Calculated properties

formula; space group; theory; average frequency of the IR-active modes [cm-1]
Sr2CoSi2O7; P-421m; derived from displacements and Berry phases for the dielectric response (r²SCAN+U); 167
ZnMnTi2O6; R3; derived from displacements and Berry phases for the dielectric response (r²SCAN+U); 225
triclinic ordered Ba4.5Ca1.5La2Fe4O15; P1, #1; derived from displacements and Berry phases for the dielectric response (r²SCAN+U); 104
orthorhombic Cu2MnSiS4; Pmn21, #31; derived from displacements and Berry phases for the dielectric response (r²SCAN); 269
triclinic Fe11O12; P-1, #2; derived from displacements and Berry phases for the dielectric response (r²SCAN+U); 259
Rh2O3(II)-type iron(III) oxide; -; derived from displacements and Berry phases for the dielectric response (r²SCAN+U); 277
trigonal Ba2AlV2F11; P32, #145; derived from displacements and Berry phases for the dielectric response (r²SCAN+U); 74
orthorhombic yttrium chromite (YCrO3); Pnma, #62; derived from displacements and Berry phases for the dielectric response (r²SCAN+U); 259